Formula	Symmetry	System	Functional	Remark	Result
amorphous SiO2 with 4.1 OH per nm²	-	band of the Si-O stretch of OH bonded to Si (the lower in wavenumber of 2 such; one mode per cell) at the reacting site before the step O-H* + O-Hf(NEtMe)3* → (O)2Hf(NEtMe)2* + HNEtMe (earlier: Hf(NEtMe)4 binds at O-H and loses NEtMe as HNEtMe), 1.5 nm² cell	rev-vdW-DF2	not checked against measurements; one small patch, and a learned potential made the glass; less sure, as it couples to atoms that were held	IIR per cell (E ⊥ surface) 7.3 km/mol
amorphous In-Ga-Zn-O (In:Ga:Zn = 1:1:2)	-	O atom (bonded to 3 In and 1 Zn; 2.97 Å from the defect) at an O vacancy with one H 4.3 Å away (charge -1; as H on metal; the missing O was bonded to 2 In and 2 Zn; the metals nearest to the vacant site are In at 1.7 Å, Zn at 1.9 Å, Zn at 2.0 Å, Zn at 2.6 Å and Zn at 3.3 Å)	r2SCAN meta-GGA	such values missed their lab check; a learned potential made the glass; it may ionize in a larger cell; metals trap two of the electrons, and in HSE06 such forms are almost never as stable as charge +1; includes a lasting rearrangement of the glass	¹⁷O NMR quadrupolar coupling parameter C_Q -2.07 MHz; η (EFG) 0.25
Si–Ge oxidation reaction between HO2⁻ and the Si(OH)3–Ge(SiH3)3 molecular cluster model of SiGe in aqueous solution	-	3 further explicit waters, etchant at 1 mol/L, multistep oxidation	r2SCAN-D4/SMD//B3LYP-D4	this method missed its lab check	Gibbs free energy of association of the separated reactants into the reactant complex at 25 °C -7.2 kJ/mol; ΔG‡(TS1) vs. separated reactants (Si–O formation, 25 °C) 19.5 kJ/mol; free energy of intermediate 1 (adduct) at 25 °C with respect to the separated reactants -6.9 kJ/mol; ΔG_TS2 relative to the free reactants (Si-Ge breaking, T = 25 °C) -15.8 kJ/mol; Gibbs free energy of the second intermediate (bond cleaved, new group on the central atom) relative to the separated reactants at 25 °C -58.0 kJ/mol; free-energy level of the third transition state relative to the separated reactants, Ge-O bond making with O-O scission, 25 °C -37.6 kJ/mol
one Co atom on defect-free freestanding single-layer 1T-ZrS2	-	-	RPBE on r2SCAN+rVV10 geometries	not checked against measurements; assumes that the spin changes freely	barrier to cross the sheet from its most stable binding site 2.08 eV
Ge(111), with one H on each top Ge atom	-	band of the Ge-H stretch of GeH bonded to three Ge (4 modes per cell) at the reacting site after the step Ge-H* + Hf(NMe2)4 → Ge-Hf(NMe2)3* + HNMe2, 1.2 nm² cell	GGA-PBEsol	the product may have lower forms	average length of the bonds undergoing the stretching vibration 1.557 angstrom
AlN	-	Mg–S complex (Mg_Al–S_N), charge +1, spin 1/2, about Cs symmetry, nucleus: Mg with 4 N at 1.97 to 2.41 Å and 1 S at 2.35 Å, part of the defect, 2.12 Å from the atom with the most spin	r2SCAN on HSE06 geometries	-	magnesium-25 quadrupole coupling constant eQV_zz/h -18.5 MHz; ∫(ρ↑ − ρ↓) dV over the atom's Voronoi cell 0.025 electrons
reaction Ni(iPr-dad)2* → Ni(iPr-dad)* + iPr-dad* on Ni/Si-terminated NiSi(111) precovered with 3.9 CH3 per nm²	-	1.54 nm² cell, iPr-dad: 1,4-diisopropyl-1,4-diazabutadiene	harmonic transition-state theory on optB88-vdW//rev-vdW-DF2	the same calculation in rev-vdW-DF2 missed its lab check on clean surfaces' barriers; DFT didn't follow the whole path; may be too fast, as any rise to the separated fragments isn't counted	log10 of the forward rate constant in s⁻¹ at 200 °C -6.1; log10 of the forward rate constant in s⁻¹ at 300 °C -2.9; log10 of the forward rate constant in s⁻¹ at 400 °C -0.7; log10 of the reactive uptake coefficient at 300 °C, excluding site blocking by the layer -11.6
(-111) surface of monoclinic HfO2, originally clean, then F-substituted (O replaced by 2 F, 5.3 per nm²)	-	recoil ejection of HfF4 from the surface, kick along the outward normal to the group HfF4 as a whole with ligands that it shared with its neighbours, which has 3 Hf-O, 1 Hf-F and 4 F-Hf bonds to the surface and whose Hf lies 1.86 Å below the highest atom, 1.31 nm² cell at 0 K	r2SCAN molecular dynamics	not checked against measurements; may be off, as the trajectory didn't conserve energy well; the threshold for a recoil of one of its atoms alone could be quite different	threshold recoil energy for ejection of Hf as HfF3 15.5 eV
3C-SiC	F-43m, No. 216	Au on the Si site (Au_Si), net spin 3 μB at charge 0 and 2 μB at charge -1	DD-r2SCAN	the spin is unsure; such values missed their lab check	Franck–Condon relaxation energy in charge state 0 after a vertical transition from charge state -1 0.26 eV; mean number of phonons emitted (Huang–Rhys factor) on relaxing in charge state 0 from the charge -1 geometry 6.0; effective phonon energy ħΩ in charge state 0, along the 0/-1 configuration coordinate 35 meV; Franck–Condon relaxation energy in charge state -1 after a vertical transition from charge state 0 0.25 eV; mean number of phonons emitted (Huang–Rhys factor) on relaxing in charge state -1 from the charge 0 geometry 5.5; effective phonon energy ħΩ in charge state -1, along the 0/-1 configuration coordinate 35 meV
H2O* → OH* + H* on Rh(100)	-	-	rev-vdW-DF2	-	stretched O-H bond length in the TS geometry (bond breaking) 1.33 angstrom; absolute value of the transition-state imaginary frequency, frozen slab 1250 1/cm; net adsorbate charge at the transition state from Bader analysis -0.25 e; ΔZPE‡ (forward) -0.21 eV
diamond (C)	-	S–C complex (S_C–C_i), charge +2, C1 symmetry, local vibrational mode: the highest of 3 found about its light atoms, mainly a stretch of C-C	r2SCAN meta-GGA	-	Δω_harm (¹²C→¹³C at defect C) -36.7 1/cm; ¹²C→¹³C isotope shift of the harmonic frequency for one C atom 1.30 Å from the defect's C -33.0 1/cm
amorphous In-Ga oxide (In:Ga = 2:1)	-	O atom (bonded to 4 In; 3.28 Å from the defect) at an O vacancy with one H 4.3 Å away (charge -1; as H on metal; the missing O was bonded to 2 In and 1 Ga; the metals nearest to the vacant site are In at 1.8 Å, In at 2.0 Å, In at 2.2 Å, In at 2.3 Å and In at 3.8 Å)	LAK on r2SCAN geometries	such values missed their lab check; a learned potential made the glass; it may ionize in a larger cell; metals trap two of the electrons, and in HSE06 such forms are almost never as stable as charge +1; the sign means little, as η is near 1	¹⁷O NMR quadrupolar coupling parameter C_Q 2.61 MHz
pristine Ir(111)	-	ordered monolayer of the phosphonic acid C11H25O3P (R-PO(OH)2 → RPO3H* + ½ H2, R = undecyl), 5.24 molecules per nm², 1 per cell	BEEF-vdW on rev-vdW-DF2 geometries	not checked against measurements	φ (uncoated substrate) 5.72 eV
amorphous GaZnO_x (Ga/Zn = 1/5)	-	O atom (bonded to 4 Zn; 2.89 Å from the defect) at an O vacancy holding two H (charge 0; as two H on metals; the missing O was bonded to 2 Ga and 1 Zn; nearest metals Ga at 1.8 Å, Zn at 2.0 Å, Ga at 2.8 Å, Zn at 3.2 Å and Zn at 3.3 Å)	HSE06 on r2SCAN geometries	such values missed their lab check; a learned potential made the glass; includes a lasting rearrangement of the glass; the sign means little, as η is near 1	¹⁷O NMR quadrupolar coupling parameter C_Q 1.11 MHz
β-Si3N4	P63/m	C on Si's site next to Ti on Si's site, charge +1, spin 1/2, about C1 symmetry, nucleus: Si with 4 N at 1.72 to 1.73 Å, 1.72 Å from the atom with the most spin, the lower in isotropic coupling's size of 2 such	r2SCAN on HSE06 geometries	-	∫(ρ↑ − ρ↓) dV over the atom's Voronoi cell 0.007 electrons
HF-modified H-Si(111) (originally one H on each top Si, 1.7 HF/nm² added)	-	recoil ejection of Si(SiH)F2 from the surface, kick along the outward normal to the group Si(SiH)F2 as a whole, which has 3 Si-Si bonds to the surface and whose Si lies 2.98 Å below the highest atom, 1.15 nm² cell at 0 K	r2SCAN molecular dynamics	not checked against measurements; it's so stretched that it may come apart	residual outward E_trans of escaped SiF2(SiH) (est., E_recoil = 24.88 eV) 13.45 eV
the aqueous cleavage of the Mo-O bond of MoO2(OH)-OMoO2OH (a cluster model of MoO3) by H3PO4	-	2 further explicit waters, etchant at 1 mol/L, a path on which the metal first binds the new group	PBE0-D3(BJ)/SMD//B3LYP-D4	this method missed its lab check; a lower path may exist; the metal has fewer neighbors than in many solids, so may react far more easily than its film; the metal may hold too few waters; ωB97M-V's barriers on metals are below measured ones; forms with a further bridge, which can be much lower, were left out	activation free energy at 25 °C (largest rise from the reactants or any earlier minimum) 30.5 kJ/mol; log10 of the pseudo-first-order Eyring rate constant per bond in s⁻¹ at 25 °C and 1 mol/L etchant 7.4
amorphous GaZnO_x (Ga/Zn = 1/1)	-	O atom (bonded to 1 Ga and 2 Zn; 3.24 Å from the defect) at an O vacancy holding two H (charge +2; as one H on metal and a hydroxyl; the missing O was bonded to 2 Ga and 1 Zn; nearest metals Zn at 1.7 Å, Ga at 1.8 Å, Ga at 3.0 Å, Ga at 3.1 Å and Ga at 3.6 Å)	HSE06 on r2SCAN geometries	such values missed their lab check; a learned potential made the glass; includes a lasting rearrangement of the glass	¹⁷O NMR quadrupolar coupling parameter C_Q -3.65 MHz
Al(CH3CH(CH2)CH3)2F → Al(CH3CH(CH2)CH3)2 + F (all species adsorbed, NiAl(100), Al termination)	-	-	harmonic transition-state theory on r2SCAN+rVV10//rev-vdW-DF2	the same calculation in rev-vdW-DF2 missed its lab check on barriers	log10 of the forward rate constant in s⁻¹ at 200 °C 6.5; log10 of the forward rate constant in s⁻¹ at 300 °C 7.6; log10 of the forward rate constant in s⁻¹ at 400 °C 8.4; 300 °C reverse rate constant per site at unit coverages, log10(k/s⁻¹) 7.8; log10 of the reactive uptake coefficient per gas-surface collision at T = 300 °C 0.0
Si2CN4	Aea2	In on C's site, with chemical potentials relative to the elements of -0.23 eV for In and 0 eV for C	r2SCAN with HSE06 band edges	the host itself is unstable; the chemical potentials are unsure; not converged with the cell's size; an unsure finite-size correction; not checked against measurements	energy of formation for net charge +3 with the electron chemical potential at the VBM 3.26 eV; energy of formation for net charge -3 with the electron chemical potential at the VBM 16.05 eV; energy of formation for net charge -4 with the electron chemical potential at the VBM 22.46 eV
ordered Hf0.5Zr0.5O2	Pc, No. 7	C–Ti complex (C_O–Ti_Hf), polar orthorhombic phase, Hf and Zr in alternate (001) planes, charge +1, spin 1/2, on the O site with 2 Hf and 1 Zr at a mean 2.11 Å, about C1 symmetry, nucleus: Ti with 6 O at 1.96 to 2.33 Å and 1 C at 2.02 Å, part of the defect, 2.02 Å from the atom with the most spin	DD-PBE0 on HSE06 geometries	transition-metal guests' couplings missed their lab check; this charge is never the stable one; much of the isotropic part may be the PAW potential's error; the orbital term is left out, and may be large	isotropic part of the ⁴⁷Ti hyperfine tensor 0.53 MHz
HfCp(NMe2)3 adsorbed on GaN(0001), with NH2 on three in four of the top Ga atoms and NH3 on the rest	-	coverage 0.95 per nm², intact	r2SCAN+rVV10	the slab has an unscreened polarization field	shortest nonbonded H···H distance between adsorbate and surface 2.23 angstrom; largest change in Hf-C bond length on adsorption -0.052 angstrom; largest change in Hf-N bond length on adsorption 0.027 angstrom
bare Al(111) surface	-	reaction SiH2Cl* → SiH2* + Cl* (further dissociation; following SiH2Cl2 → SiH2Cl* + Cl*; the grafted Si is bonded to one Al of the surface), 1.10 nm² cell	rev-vdW-DF2//r2SCAN+rVV10	not checked against measurements	reaction energy ΔE 0.17 eV
bixbyite In2O3	Ia-3	Os on In's site, charge +1, spin 1, on the In site with 6 O at a mean 2.18 Å, about Ci symmetry, nucleus: In with 6 O at 2.13 to 2.24 Å, 3.36 Å from the atom with the most spin, mean of 2 alike	r2SCAN on HSE06 geometries	-	e²Qq/h of ¹¹⁵In 132 MHz; ∫(ρ↑ − ρ↓) dV over the atom's Voronoi cell 0.000 electrons